Compound  Symmetry  Method  Log moment slope with log volume  Hydrostatic bulk modulus [GPa]
WBiO$_2$  R-3m  r2SCAN+U  0.18  141